1. H-transfer step from adsorbed CH$_2$C to the Ru(10$\bar{1}$5) surface, CH$_2$C* → CHC* + H*: optB88-vdW//rev-vdW-DF2 (remark: the same calculation in rev-vdW-DF2 missed its lab check) reaction barrier measured from the adsorbed reactant 0.30 eV
2. loss of one H atom from adsorbed CH$_2$CHCH to the surface, forming CHCHCH* and H*, on Si-terminated MoSi$_2$(112) in the tetragonal phase: RPBE//rev-vdW-DF2 reaction barrier measured from the adsorbed reactant 1.44 eV